Ni5CuGe2 in Pbam, neutral Ni-on-Cu antisite, 32-atom cell / HSE12 / density of states within about 0.4 eV of the Fermi energy: 0.241 states/eV per atom
Mg2Cd2S3Se in P3m1, No. 156, Hg replacing Cd (HgCd) (next to 1 S and 3 Se), 1 in every 8 substituted / evGW@r²SCAN / calculated largest gap near EF: 2.435 eV / calculated gap between the highest occupied and lowest unoccupied levels: 2.435 eV
TiMnPtAl in F-43m, No. 216 / MACE-MPA-0 (machine-learned potential) / polycrystalline P-wave velocity: 5.028 km/s / transverse elastic wave velocity in the polycrystal: 2.637 km/s / θD from elastic constants: 364.5 K
KICl2 in C2/c, (001) surface, 4.3 Å film / GGA-PBEsol / specific surface energy: 0.07 J/m²
Pb8SSe6Te in Cmmm, No. 65, P replacing Se (PSe) (site 2 of 2), 1 in every 12 substituted / AM05 / calculated largest gap near EF: 0.259 eV / calculated gap between the highest occupied and lowest unoccupied levels: 0.000 eV
Y4Ru3Ni in I4/mmm, No. 139 / GGA-PBEsol / formation energy: -0.29 eV/atom
fluorite-type CoSi2 in Fm-3m, No. 225, Nb replacing Si (NbSi), 1 in every 16 substituted / r2SCAN meta-GGA / density of states within about 0.4 eV of the Fermi energy: 0.367 states/eV per atom
VCr2Pt8 in Immm, (001) surface, 5.8 Å film / GGA-PBEsol / magnetic moment: 0.58 μB per atom